Calculated properties

r²SCAN run on InGa3P2Sb2 (C2) finished: lattice constant a = 13.04 Å, lattice constant b = 5.906 Å, lattice constant c = 5.915 Å
r²SCAN run on Cs3TeO4F (P-43m, cubic), Cl replacing O (Cl_O), substitution level 1/16 finished: lattice constant a = 6.262 Å, mean distance from the doped site to its nearest neighbour = 2.769 Å, change in volume per atom = 3.980 %
r²SCAN run on YCuAs2 (C2/m, monoclinic) finished: lattice constant a = 5.487 Å, lattice constant b = 5.487 Å, lattice constant c = 10.33 Å
r2SCAN+rVV10 run on Bi8Te3 (C2/m, monoclinic), Sn replacing Bi (Sn_Bi) (site 4 of 4), substitution level 1/24 finished: lattice constant a = 7.759 Å, lattice constant b = 4.442 Å, lattice constant c = 22.39 Å, mean distance from the doped site to its 3 nearest neighbours = 2.986 Å, change in volume per atom = -0.224 %
r²SCAN run on enargite (Cu3AsS4), Br replacing S (Br_S) (site 2 of 3), substitution level 1/16 finished: lattice constant a = 7.359 Å, lattice constant b = 6.413 Å, lattice constant c = 6.282 Å, mean distance from the doped site to its 4 nearest neighbours = 2.608 Å, change in volume per atom = 2.396 %
r2SCAN+rVV10 run on Pb3SnS4 (Amm2) finished: lattice constant a = 8.415 Å, lattice constant b = 4.116 Å, lattice constant c = 11.71 Å
r²SCAN run on La5AuSn2 (Pbam) finished: lattice constant a = 8.356 Å, lattice constant b = 13.02 Å, lattice constant c = 4.882 Å
r2SCAN+D3(BJ) run on Hf2Zr2S3Se5 (Pm, monoclinic), Ta replacing Zr (Ta_Zr) (next to 1 S and 5 Se), substitution level 1/4 finished: lattice constant a = 6.374 Å, lattice constant b = 3.680 Å, lattice constant c = 12.18 Å, mean distance from the doped site to its 6 nearest neighbours = 2.584 Å, change in volume per atom = -2.183 %